Relaxed structures from a DFT study of these cases:
- an O vacancy with added H near the interface of amorphous Al2O3 on SnO(001)
- an O vacancy near the interface of amorphous Al2O3 on SnO(001)

They can include metastable forms and reference structures, such as a clean host or a free molecule. Learned potentials proposed many of the starting structures, and made any amorphous part.

A periodic cell (Al50HO122Sn48, charge +3), relaxed in r2SCAN+rVV10:
221
Lattice="10.7281 0 0 0 10.7281 0 0 0 28.4067" pbc="T T T"
Sn 7.11 2.116 1.576
Sn 1.784 2.202 1.649
Sn 4.529 4.812 1.596
Sn 9.981 4.885 1.569
Sn 7.117 7.526 1.564
Sn 9.694 10.248 1.589
Sn 1.786 7.62 1.843
Sn 4.254 10.173 1.82
O 8.587 3.501 2.612
O 0.316 0.897 2.72
O 3.21 6.227 2.747
O 8.586 6.188 2.68
O 5.657 0.758 2.754
O 5.903 3.434 2.82
O 3.22 3.535 2.847
O 5.898 6.126 2.78
O 5.668 8.803 2.759
O 8.357 8.869 2.797
O 0.299 8.961 2.813
O 8.339 0.838 2.858
O 2.977 0.864 2.947
O 0.534 3.576 2.875
O 0.542 6.271 2.881
O 2.98 8.879 3.119
Sn 7.271 4.81 3.844
Sn 9.789 2.211 3.887
Sn 9.755 7.55 3.919
Sn 7.037 10.188 3.923
Sn 4.479 2.179 3.97
Sn 1.877 4.868 3.972
Sn 4.512 7.451 3.984
Sn 1.577 10.307 4.029
Sn 7.176 2.075 6.411
Sn 1.814 2.179 6.4
Sn 4.599 4.828 6.423
Sn 9.958 4.801 6.395
Sn 7.163 7.458 6.404
Sn 1.801 7.553 6.448
Sn 4.375 10.185 6.399
Sn 9.731 10.153 6.445
O 0.377 0.822 7.486
O 5.737 0.754 7.532
O 8.622 3.418 7.534
O 8.608 6.098 7.532
O 3.236 6.209 7.549
O 5.727 8.81 7.489
O 3.058 0.848 7.603
O 5.938 3.433 7.624
O 3.251 3.528 7.578
O 0.561 6.183 7.63
O 0.351 8.864 7.635
O 8.418 0.738 7.689
O 0.567 3.503 7.658
O 5.927 6.131 7.661
O 8.398 8.758 7.678
O 3.048 8.889 7.694
Sn 4.505 2.124 8.705
Sn 9.872 2.112 8.686
Sn 7.291 4.762 8.687
Sn 1.927 4.854 8.68
Sn 4.504 7.525 8.723
Sn 9.828 7.452 8.717
Sn 7.027 10.116 8.719
Sn 1.705 10.247 8.714
Sn 10.307 4.757 11.122
Sn 4.485 4.957 11.067
Sn 7.328 1.735 11.24
Sn 1.813 2.068 11.151
Sn 9.904 10.147 11.16
Sn 7.295 6.98 11.372
Sn 1.897 7.754 11.577
O 0.342 0.821 12.181
O 3.379 3.523 12.156
O 6.202 5.37 12.319
O 8.229 0.173 12.363
O 8.87 5.76 12.383
O 0.821 6.066 12.391
O 3.501 6.311 12.402
O 10.714 8.648 12.379
Sn 4.032 0.075 12.453
H 5.044 2.384 12.52
O 8.47 3.011 12.482
O 0.625 3.419 12.473
O 5.628 1.603 12.638
O 5.396 9.318 12.959
O 7.97 8.041 13.123
Sn 2.197 4.684 13.439
O 2.688 8.665 13.404
Sn 9.874 7.224 13.51
Sn 10.072 2.014 13.599
Sn 7.554 4.516 13.656
Sn 4.435 7.582 13.913
Sn 7.246 9.826 13.903
O 3.408 0.567 14.412
Sn 1.776 9.972 14.812
O 10.585 4.518 15.566
Sn 4.276 2.185 15.677
Al 10.526 6.507 15.97
O 1.696 6.167 16.202
O 3.059 8.826 16.343
Al 1.419 4.434 16.457
O 0.024 8.108 16.663
O 2.592 3.201 16.782
O 8.969 5.906 16.891
Al 9.579 4.247 17.016
O 3.534 0.832 17.211
Al 2.476 7.394 17.186
O 0.512 1.454 17.285
O 8.836 10.613 17.317
O 8.629 2.841 17.486
Al 3.864 9.871 17.524
O 5.668 3.698 17.724
Al 9.787 9.11 17.655
Al 2.112 1.795 17.77
Al 9.644 1.361 17.866
O 5.569 9.335 17.928
O 0.337 4.536 18.003
O 8.185 8.375 17.995
O 3.974 6.954 18.248
Al 7.29 10.072 18.166
Al 7.007 2.766 18.349
Al 8.247 6.659 18.313
O 6.54 6.405 18.635
O 6.643 1.066 18.655
O 1.59 7.053 18.701
Al 5.456 7.786 18.849
O 2.798 9.569 18.921
Al 5.789 4.833 19.052
O 10.587 9.313 19.249
Al 0.416 5.775 19.346
O 9.362 6.042 19.547
O 9.493 1.164 19.584
O 2.259 1.756 19.572
Al 3.138 6.146 19.664
O 7.145 3.915 19.754
Al 1.411 8.486 19.916
O 7.613 9.993 19.957
Al 2.856 0.12 20.144
O 1.883 4.89 20.076
O 4.532 5.175 20.26
Al 6.382 0.641 20.455
Al 9.433 9.946 20.486
O 5.622 8.241 20.585
O 4.493 0.463 20.669
Al 2.068 3.198 20.708
O 0.449 7.126 20.795
O 2.943 7.367 20.943
Al 9.932 1.903 21.073
O 1.78 9.827 21.15
O 6.217 2.189 21.344
Al 9.32 6.542 21.342
O 8.843 8.327 21.307
O 0.568 2.904 21.488
Al 7.136 8.873 21.507
O 3.571 3.099 21.637
Al 7.228 3.761 21.583
O 9.999 0.277 21.823
O 8.819 3.038 21.823
O 7.758 5.676 21.839
Al 4.416 7.841 21.872
Al 4.614 1.726 21.962
Al 1.34 6.301 22.131
O 6.768 10.555 22.08
Al 4.263 4.75 22.163
O 10.476 5.432 22.332
O 4.89 6.371 22.645
O 2.549 5.164 22.823
Al 2.014 9.311 22.82
O 5.924 4.202 22.936
O 3.787 9.114 22.93
Al 10.038 3.775 22.966
O 6.742 8.107 23.042
Al 6.625 6.21 23.111
O 1.403 7.694 23.262
O 4.302 0.996 23.515
Al 10.421 0.447 23.569
Al 7.292 0.488 23.603
O 1.296 10.501 23.834
O 10.447 2.184 23.864
O 7.188 2.159 24.077
O 8.848 10.548 24.089
O 8.997 4.274 24.33
Al 4.58 9.849 24.358
O 3.908 3.556 24.574
Al 2.568 4.708 24.589
Al 5.762 3.229 24.658
O 7.047 6.496 24.803
O 6.316 10.275 24.792
Al 6.824 8.308 24.879
Al 1.349 7.312 24.992
Al 3.637 1.708 25.074
O 0.957 4.196 25.094
O 5.029 8.272 25.215
Al 8.274 2.852 25.433
O 2.8 6.303 25.394
Al 0.402 2.442 25.534
O 10.559 6.601 25.467
O 3.513 10.515 25.606
O 2.002 1.738 25.679
Al 9.963 4.915 25.693
O 1.342 8.803 25.811
Al 1.595 10.624 25.813
O 10.588 0.475 25.878
O 5.197 1.921 25.861
O 6.872 3.905 25.876
Al 8.992 10.465 25.887
O 8.352 8.735 25.988
Al 6.957 5.589 26.327
Al 4.218 7.104 26.301
Al 6.225 0.628 26.405
O 7.93 1.079 26.366
O 9.768 3.201 26.42
Al 9.47 7.437 26.674
O 8.656 5.85 26.841
O 5.452 6.119 26.97
O 3.331 8.153 27.422
Al 3.787 9.907 27.402
O 5.458 10.357 27.543
Al 1.489 8.606 27.628
O 2.024 10.332 27.657
O 10.548 8.081 27.863

A periodic cell (Al50HO122Sn48, charge +3), relaxed in r2SCAN+rVV10:
221
Lattice="10.7281 0 0 0 10.7281 0 0 0 28.4067" pbc="T T T"
Sn 7.178 2.108 1.612
Sn 4.556 4.763 1.628
Sn 9.999 4.892 1.603
Sn 7.126 7.515 1.597
Sn 9.738 10.258 1.621
Sn 1.852 2.172 1.681
Sn 4.3 10.126 1.837
Sn 1.794 7.591 1.856
O 5.727 0.72 2.745
O 8.638 3.518 2.678
O 8.584 6.203 2.718
O 0.386 0.89 2.761
O 5.898 6.091 2.801
O 3.207 6.173 2.758
O 5.689 8.766 2.824
O 8.378 8.884 2.806
O 0.322 8.955 2.836
O 8.409 0.854 2.916
O 5.956 3.4 2.857
O 3.274 3.484 2.911
O 0.588 3.571 2.866
O 0.54 6.266 2.923
O 3.047 0.81 2.983
O 3 8.825 3.14
Sn 9.859 2.216 3.925
Sn 7.29 4.805 3.882
Sn 9.768 7.559 3.945
Sn 4.547 2.125 4.002
Sn 1.904 4.843 3.996
Sn 4.514 7.404 4.013
Sn 7.079 10.184 3.954
Sn 1.627 10.274 4.057
Sn 9.961 4.824 6.437
Sn 1.916 2.131 6.463
Sn 7.26 2.088 6.454
Sn 4.616 4.749 6.469
Sn 1.802 7.507 6.469
Sn 7.165 7.455 6.477
Sn 4.44 10.114 6.481
Sn 9.789 10.178 6.47
O 5.842 0.711 7.544
O 0.479 0.811 7.535
O 0.629 3.504 7.626
O 8.678 3.461 7.604
O 3.218 6.12 7.557
O 8.588 6.142 7.599
O 0.371 8.86 7.633
O 3.165 0.755 7.702
O 3.315 3.442 7.7
O 5.994 3.39 7.67
O 5.897 6.087 7.688
O 0.549 6.178 7.683
O 3.063 8.787 7.749
O 5.743 8.774 7.667
O 8.421 8.811 7.704
O 8.512 0.778 7.753
Sn 9.958 2.135 8.72
Sn 1.926 4.823 8.719
Sn 4.614 2.059 8.769
Sn 7.298 4.769 8.77
Sn 4.481 7.414 8.775
Sn 9.844 7.478 8.765
Sn 7.111 10.136 8.765
Sn 1.746 10.178 8.752
Sn 1.845 2.147 11.028
Sn 10.117 4.854 11.076
Sn 4.483 4.831 11.229
Sn 10.181 10.217 11.2
Sn 7.371 1.622 11.303
Sn 6.76 7.652 11.476
Sn 1.927 7.669 11.592
O 3.154 3.387 12.181
O 0.871 0.698 12.271
O 0.37 3.333 12.274
O 0.68 6.036 12.332
Sn 4.245 10.45 12.324
O 0.105 8.637 12.361
O 8.763 5.672 12.484
O 3.307 6.067 12.483
O 6.194 0.494 12.588
O 5.948 5.957 12.558
O 8.855 0.636 12.662
O 6.868 3.159 12.8
O 5.351 8.666 12.758
O 8.107 8.401 12.944
H 6.364 2.6 13.415
Sn 1.949 4.591 13.406
Sn 9.807 7.248 13.429
O 2.694 8.469 13.431
Sn 10.442 1.755 13.68
Sn 7.288 4.991 13.831
Sn 7.417 10.138 13.933
Sn 4.393 7.219 13.984
O 3.645 0.325 14.326
Sn 1.89 9.885 14.721
Sn 4.218 2.061 15.53
O 10.509 4.551 15.552
Al 10.476 6.53 15.926
O 1.658 6.164 16.162
O 3.044 8.806 16.342
Al 1.371 4.425 16.391
O 10.701 8.135 16.603
O 2.545 3.172 16.673
O 8.944 5.938 16.897
Al 9.545 4.279 17.021
O 3.504 0.818 17.128
Al 2.495 7.351 17.148
O 0.489 1.44 17.276
O 8.809 10.637 17.298
O 8.609 2.856 17.476
Al 3.847 9.864 17.497
Al 9.771 9.132 17.625
Al 2.097 1.799 17.717
O 5.667 3.73 17.707
Al 9.623 1.378 17.859
O 5.554 9.347 17.916
O 0.327 4.531 17.979
O 8.171 8.402 17.994
O 3.976 6.945 18.237
Al 7.272 10.089 18.16
Al 6.985 2.782 18.337
Al 8.239 6.689 18.32
O 6.624 1.081 18.648
O 6.537 6.427 18.646
O 1.585 7.064 18.665
Al 5.447 7.801 18.841
O 2.797 9.588 18.906
Al 5.785 4.852 19.041
O 10.577 9.327 19.22
Al 0.414 5.783 19.314
O 2.272 1.773 19.523
O 9.36 6.048 19.536
O 9.473 1.171 19.575
O 7.133 3.925 19.749
Al 3.134 6.153 19.651
Al 1.403 8.503 19.881
O 7.599 10.011 19.95
Al 2.851 0.139 20.123
O 1.879 4.9 20.051
O 4.528 5.185 20.255
Al 6.371 0.655 20.45
Al 9.425 9.96 20.464
O 5.612 8.259 20.577
O 4.484 0.478 20.663
Al 2.067 3.205 20.672
O 0.449 7.14 20.769
O 2.937 7.374 20.929
Al 9.925 1.914 21.058
O 1.773 9.842 21.128
O 6.21 2.2 21.343
Al 9.32 6.553 21.326
O 8.837 8.338 21.286
O 0.569 2.907 21.454
Al 7.131 8.887 21.497
O 3.56 3.11 21.622
Al 7.223 3.773 21.574
O 9.993 0.287 21.807
O 8.816 3.05 21.813
O 7.758 5.687 21.831
Al 4.406 7.852 21.859
Al 4.603 1.74 21.954
Al 4.259 4.764 22.147
Al 1.34 6.318 22.108
O 6.757 10.567 22.074
O 10.477 5.446 22.317
O 4.889 6.386 22.634
O 2.547 5.181 22.808
Al 2.006 9.326 22.799
O 5.918 4.216 22.927
O 3.779 9.126 22.918
Al 10.034 3.791 22.953
O 6.746 8.12 23.035
Al 6.623 6.225 23.101
O 1.395 7.709 23.245
Al 10.417 0.461 23.55
O 4.295 1.008 23.507
Al 7.286 0.503 23.593
O 10.453 2.198 23.847
O 1.289 10.512 23.822
O 7.184 2.173 24.07
O 8.845 10.567 24.079
O 8.995 4.287 24.319
Al 4.573 9.863 24.344
Al 5.757 3.245 24.647
O 3.902 3.569 24.564
Al 2.563 4.724 24.572
O 7.041 6.509 24.796
O 6.312 10.29 24.785
Al 6.821 8.322 24.87
Al 1.345 7.328 24.975
Al 3.632 1.724 25.064
O 0.955 4.21 25.083
O 5.025 8.287 25.209
Al 8.269 2.867 25.425
O 2.796 6.319 25.379
Al 0.399 2.455 25.52
O 10.557 6.616 25.458
O 3.507 10.525 25.597
O 1.998 1.749 25.672
Al 9.962 4.929 25.682
O 1.335 8.816 25.803
Al 1.59 10.636 25.803
O 10.585 0.49 25.873
O 5.193 1.936 25.851
O 6.868 3.92 25.868
Al 8.988 10.482 25.875
O 8.352 8.75 25.982
Al 6.954 5.604 26.32
Al 4.214 7.113 26.29
Al 6.219 0.642 26.395
O 7.924 1.092 26.361
O 9.765 3.214 26.408
Al 9.472 7.451 26.667
O 8.654 5.865 26.834
O 5.448 6.131 26.965
O 3.325 8.16 27.414
Al 3.784 9.914 27.386
O 5.445 10.384 27.543
Al 1.487 8.615 27.618
O 2.026 10.339 27.656
O 10.55 8.088 27.862

A periodic cell (Al50HO122Sn48, charge +2, net moment 1 μB), relaxed in r2SCAN+rVV10:
221
Lattice="10.7281 0 0 0 10.7281 0 0 0 28.4067" pbc="T T T"
Sn 7.107 2.198 1.61
Sn 4.538 4.851 1.632
Sn 9.985 4.919 1.61
Sn 7.149 7.598 1.598
Sn 9.71 10.286 1.631
Sn 1.772 2.205 1.688
Sn 4.264 10.21 1.834
Sn 1.808 7.618 1.864
O 8.578 3.572 2.669
O 8.608 6.261 2.702
O 5.652 0.831 2.752
O 0.311 0.901 2.788
O 3.21 3.536 2.847
O 3.231 6.233 2.802
O 5.92 6.198 2.781
O 5.695 8.876 2.79
O 0.331 8.962 2.817
O 8.337 0.907 2.86
O 5.897 3.509 2.871
O 0.526 3.58 2.901
O 0.565 6.27 2.911
O 8.383 8.939 2.853
O 2.974 0.863 2.974
O 3.01 8.884 3.122
Sn 9.782 2.249 3.937
Sn 7.273 4.89 3.887
Sn 4.474 2.211 4
Sn 1.883 4.868 4.01
Sn 4.537 7.497 4.017
Sn 9.784 7.589 3.959
Sn 7.043 10.264 3.954
Sn 1.598 10.301 4.068
Sn 1.809 2.153 6.475
Sn 7.171 2.212 6.454
Sn 4.61 4.863 6.479
Sn 9.979 4.854 6.478
Sn 1.853 7.515 6.506
Sn 7.214 7.578 6.484
Sn 4.393 10.204 6.478
Sn 9.754 10.194 6.485
O 5.734 0.865 7.535
O 0.374 0.799 7.589
O 3.238 3.494 7.575
O 8.612 3.532 7.612
O 3.287 6.179 7.647
O 8.642 6.216 7.581
O 0.406 8.846 7.59
O 5.769 8.909 7.604
O 3.054 0.805 7.691
O 8.417 0.859 7.653
O 0.559 3.479 7.696
O 5.928 3.545 7.706
O 0.617 6.155 7.695
O 5.96 6.234 7.66
O 3.097 8.84 7.747
O 8.447 8.894 7.768
Sn 9.858 2.156 8.739
Sn 4.502 2.17 8.756
Sn 1.951 4.821 8.777
Sn 7.298 4.892 8.771
Sn 4.551 7.525 8.807
Sn 9.892 7.51 8.796
Sn 1.715 10.187 8.771
Sn 7.064 10.266 8.761
Sn 1.79 2.104 11.14
Sn 7.371 1.926 11.202
Sn 10.025 4.713 11.198
Sn 10.028 10.147 11.248
Sn 4.626 4.753 11.329
Sn 7.089 7.946 11.45
Sn 1.946 7.537 11.553
O 3.232 3.306 12.22
O 0.494 0.781 12.28
O 8.596 3.271 12.329
O 8.718 5.965 12.34
Sn 4.169 10.647 12.294
O 8.424 0.507 12.446
O 0.541 3.38 12.393
O 5.987 6.537 12.448
O 0.201 8.601 12.366
O 0.741 5.992 12.464
O 3.417 5.987 12.624
O 5.777 1.468 12.657
H 5.235 2.276 12.724
O 5.766 9.35 12.726
O 8.245 8.497 13.159
O 2.991 8.639 13.162
Sn 7.216 4.799 13.328
Sn 9.972 2.01 13.548
Sn 2.05 4.535 13.468
Sn 9.883 7.248 13.476
Sn 4.604 7.327 13.88
Sn 7.308 10.179 13.959
O 3.541 0.434 14.295
Sn 1.909 9.836 14.597
O 10.523 4.52 15.532
Sn 4.224 2.106 15.553
Al 10.481 6.49 15.926
O 1.669 6.145 16.155
Al 1.404 4.398 16.336
O 3.053 8.777 16.317
O 2.561 3.169 16.748
O 10.718 8.066 16.67
O 8.923 5.885 16.874
Al 9.558 4.238 16.992
O 3.506 0.793 17.141
Al 2.473 7.348 17.138
O 0.497 1.392 17.272
O 8.811 10.598 17.297
O 8.617 2.825 17.473
Al 3.839 9.838 17.473
Al 9.767 9.096 17.631
Al 2.099 1.766 17.721
O 5.669 3.705 17.705
Al 9.627 1.343 17.839
O 5.55 9.324 17.911
O 0.327 4.515 17.957
O 8.164 8.367 17.986
Al 7.267 10.06 18.142
O 3.974 6.923 18.23
Al 6.992 2.757 18.321
Al 8.236 6.649 18.294
O 6.629 1.058 18.641
O 6.535 6.399 18.644
O 1.596 7.033 18.673
Al 5.444 7.775 18.826
O 2.795 9.549 18.896
Al 5.784 4.825 19.035
O 10.574 9.307 19.223
Al 0.411 5.751 19.29
O 2.263 1.737 19.533
O 9.361 6.03 19.522
O 9.474 1.141 19.563
Al 3.128 6.127 19.636
O 7.135 3.899 19.742
Al 1.393 8.479 19.87
O 7.595 9.982 19.937
Al 2.856 0.103 20.108
O 1.871 4.875 20.055
O 4.524 5.155 20.248
Al 6.373 0.631 20.434
Al 9.42 9.942 20.455
O 5.608 8.23 20.569
O 4.487 0.448 20.654
Al 2.066 3.176 20.665
O 0.444 7.122 20.765
O 2.934 7.327 20.941
Al 9.927 1.889 21.042
O 1.781 9.81 21.121
O 6.212 2.173 21.335
Al 9.332 6.535 21.311
O 8.837 8.318 21.281
O 0.568 2.883 21.452
Al 7.13 8.861 21.481
O 3.56 3.082 21.616
Al 7.227 3.746 21.561
O 9.997 0.266 21.798
O 8.819 3.022 21.805
O 7.768 5.662 21.823
Al 4.604 1.711 21.942
Al 4.408 7.82 21.852
Al 4.262 4.738 22.134
Al 1.356 6.293 22.086
O 6.764 10.542 22.063
O 10.489 5.42 22.305
O 4.898 6.357 22.629
O 2.555 5.154 22.807
Al 2.012 9.295 22.79
Al 10.044 3.765 22.935
O 5.924 4.187 22.916
O 3.785 9.098 22.912
O 6.75 8.096 23.023
Al 6.633 6.202 23.089
O 1.404 7.679 23.238
Al 10.427 0.439 23.539
O 4.302 0.982 23.499
Al 7.296 0.477 23.58
O 10.463 2.175 23.841
O 1.297 10.484 23.812
O 7.194 2.146 24.059
O 8.855 10.544 24.07
O 9.008 4.261 24.307
Al 4.581 9.837 24.337
Al 5.766 3.219 24.634
O 3.911 3.542 24.562
Al 2.575 4.699 24.568
O 7.055 6.486 24.783
O 6.321 10.264 24.772
Al 6.83 8.297 24.857
Al 1.354 7.301 24.967
Al 3.643 1.696 25.057
O 0.968 4.185 25.087
O 5.035 8.261 25.197
Al 8.279 2.843 25.411
O 2.808 6.295 25.377
O 10.566 6.591 25.447
Al 0.409 2.429 25.514
O 3.52 10.502 25.592
O 2.007 1.723 25.66
Al 9.973 4.903 25.672
O 5.205 1.909 25.841
O 1.353 8.788 25.795
Al 1.601 10.608 25.796
O 10.595 0.464 25.864
O 6.878 3.896 25.851
Al 8.999 10.456 25.866
O 8.362 8.724 25.967
O 7.935 1.067 26.349
Al 6.965 5.579 26.306
Al 4.224 7.095 26.285
Al 6.231 0.615 26.384
O 9.772 3.188 26.398
Al 9.48 7.425 26.658
O 8.663 5.839 26.82
O 5.461 6.11 26.949
O 3.342 8.143 27.412
Al 3.794 9.9 27.395
O 5.465 10.348 27.526
Al 1.498 8.592 27.617
O 2.031 10.319 27.641
O 10.56 8.066 27.846

A periodic cell (Al50HO122Sn48, charge -1), relaxed in r2SCAN+rVV10:
221
Lattice="10.7281 0 0 0 10.7281 0 0 0 28.4067" pbc="T T T"
Sn 1.81 2.029 1.722
Sn 7.144 1.974 1.677
Sn 4.576 4.614 1.678
Sn 9.996 4.746 1.652
Sn 7.163 7.382 1.654
Sn 9.721 10.132 1.668
Sn 1.832 7.439 1.842
Sn 4.314 9.989 1.869
O 8.613 3.383 2.708
O 5.701 0.587 2.81
O 0.347 0.75 2.815
O 3.25 6.018 2.783
O 5.94 5.951 2.82
O 8.623 6.073 2.771
O 5.714 8.626 2.842
O 0.352 8.806 2.803
O 3.25 3.328 2.908
O 5.927 3.267 2.927
O 0.558 3.431 2.916
O 0.584 6.12 2.924
O 8.404 8.756 2.866
O 3.009 0.654 2.984
O 8.373 0.721 2.962
O 3.031 8.674 3.138
Sn 9.827 2.078 3.995
Sn 1.91 4.699 4.038
Sn 7.295 4.67 3.952
Sn 9.821 7.425 3.99
Sn 7.077 10.044 4.026
Sn 4.501 1.98 4.062
Sn 4.532 7.266 4.054
Sn 1.627 10.107 4.09
Sn 1.839 1.932 6.537
Sn 7.199 1.929 6.532
Sn 4.629 4.566 6.538
Sn 9.992 4.65 6.526
Sn 1.831 7.297 6.526
Sn 7.189 7.308 6.54
Sn 4.399 9.922 6.54
Sn 9.748 10.011 6.527
O 5.765 0.547 7.572
O 0.398 0.615 7.604
O 8.648 3.301 7.618
O 3.27 5.92 7.591
O 8.627 5.985 7.638
O 5.735 8.584 7.643
O 0.378 8.662 7.59
O 3.074 0.542 7.72
O 3.288 3.222 7.659
O 0.594 3.302 7.691
O 5.957 5.908 7.7
O 0.588 5.989 7.724
O 8.434 8.667 7.727
O 8.444 0.625 7.754
O 5.967 3.233 7.755
O 3.062 8.59 7.773
Sn 4.531 1.868 8.832
Sn 9.877 1.954 8.827
Sn 1.954 4.611 8.826
Sn 7.321 4.611 8.825
Sn 4.512 7.234 8.84
Sn 9.878 7.322 8.826
Sn 1.703 9.957 8.813
Sn 7.08 9.994 8.858
Sn 1.784 1.661 11.183
Sn 10.208 4.492 11.303
Sn 1.928 7.14 11.337
Sn 7.118 7.286 11.304
Sn 9.635 9.982 11.311
Sn 4.836 4.421 11.42
Sn 4.397 9.956 11.413
Sn 7.16 1.969 11.475
O 0.269 0.62 12.25
O 8.634 5.906 12.234
O 0.307 8.625 12.343
O 2.918 0.406 12.441
O 1.072 3.245 12.359
O 3.255 5.757 12.409
O 5.691 0.579 12.547
O 9.02 3.185 12.495
O 0.575 5.931 12.483
O 5.91 5.977 12.472
O 5.734 8.628 12.522
O 3.044 8.456 12.648
O 8.383 8.56 12.597
O 8.384 0.519 12.7
O 4.006 3.247 12.988
Sn 9.845 7.199 13.323
Sn 7.383 4.426 13.506
Sn 1.68 9.877 13.632
Sn 9.926 1.759 13.72
Sn 2.286 4.328 13.655
Sn 4.507 7.167 13.706
Sn 7.02 9.928 13.739
Sn 4.673 1.657 14.192
H 6.401 2.347 14.343
O 10.455 4.564 15.581
Al 10.364 6.525 15.821
O 1.469 6.271 16.027
O 3.039 8.817 16.393
Al 1.357 4.532 16.457
O 0.066 8.206 16.636
O 8.912 6.066 16.883
Al 1.836 7.727 16.911
O 2.572 3.525 17.081
Al 9.506 4.393 17.053
O 8.855 0.063 17.279
O 0.537 1.629 17.3
O 8.601 2.983 17.543
Al 3.831 9.81 17.542
O 5.766 4.047 17.634
Al 9.836 9.305 17.597
Al 9.664 1.539 17.848
Al 2.155 2.027 17.808
O 3.357 0.722 17.896
O 8.275 8.554 17.935
O 5.614 9.421 17.945
O 0.252 4.708 18.017
Al 7.296 10.226 18.136
Al 6.929 2.99 18.328
Al 8.325 6.856 18.339
O 4.337 6.689 18.457
O 1.695 7.112 18.62
O 6.668 1.248 18.662
O 6.724 6.649 18.886
Al 5.496 7.917 18.937
Al 5.697 5.157 18.978
O 3.03 9.321 19.075
O 10.673 9.448 19.175
Al 0.457 5.916 19.317
O 9.543 1.258 19.573
O 9.42 6.203 19.556
O 2.157 1.948 19.675
Al 3.19 6.167 19.653
Al 2.982 0.284 19.79
O 7.049 4.091 19.765
Al 1.54 8.588 19.891
O 7.638 10.13 19.931
O 1.845 5.028 20.175
Al 6.391 0.795 20.429
O 4.528 5.153 20.401
Al 9.497 10.1 20.41
O 4.529 0.59 20.629
O 0.503 7.294 20.748
O 5.641 8.407 20.672
Al 2.057 3.321 20.788
Al 9.945 2.046 21.044
O 2.954 7.359 21.004
O 1.849 10.005 21.058
Al 9.382 6.703 21.326
O 8.901 8.49 21.277
O 6.206 2.31 21.392
Al 7.207 3.902 21.533
Al 7.186 9.017 21.497
O 0.535 3.071 21.586
O 10.019 0.42 21.8
O 3.524 3.178 21.782
O 8.808 3.167 21.801
Al 4.586 1.802 21.939
O 7.826 5.82 21.863
Al 4.415 7.931 21.876
Al 1.445 6.438 22.04
O 6.822 10.693 22.073
Al 4.302 4.854 22.192
O 10.538 5.603 22.326
O 4.947 6.504 22.704
Al 2.052 9.49 22.715
Al 10.067 3.921 22.902
O 2.588 5.296 22.872
O 3.814 9.223 22.936
O 5.977 4.333 22.982
Al 6.691 6.354 23.113
O 6.871 8.248 23.066
O 1.449 7.856 23.202
Al 10.463 0.584 23.51
O 4.349 1.083 23.531
Al 7.352 0.611 23.587
O 1.323 10.622 23.82
O 10.444 2.301 23.911
O 7.254 2.27 24.095
O 8.915 10.679 24.101
O 9.076 4.409 24.321
Al 4.627 9.98 24.331
Al 5.826 3.357 24.645
O 3.958 3.676 24.624
Al 2.615 4.828 24.602
O 7.111 6.629 24.82
O 6.378 10.4 24.795
Al 1.406 7.451 24.911
Al 6.896 8.441 24.872
Al 3.696 1.832 25.072
O 1.033 4.299 25.173
O 5.098 8.404 25.223
Al 8.352 2.983 25.398
O 2.848 6.44 25.382
O 10.631 6.723 25.439
Al 0.447 2.542 25.555
O 3.566 10.614 25.613
O 2.057 1.837 25.676
Al 10.048 5.029 25.681
Al 1.648 0 25.798
O 1.392 8.912 25.795
O 5.259 2.037 25.86
O 6.945 4.023 25.873
Al 9.06 10.596 25.891
O 10.656 0.589 25.961
O 8.433 8.859 26.003
Al 7.026 5.707 26.322
Al 4.281 7.207 26.268
Al 6.285 0.743 26.398
O 7.988 1.187 26.389
O 9.813 3.323 26.429
Al 9.554 7.549 26.655
O 8.732 5.971 26.836
O 5.503 6.216 26.957
O 3.392 8.239 27.406
Al 3.851 9.994 27.384
Al 1.567 8.679 27.592
O 5.499 10.498 27.557
O 2.096 10.403 27.673
O 10.643 8.145 27.866
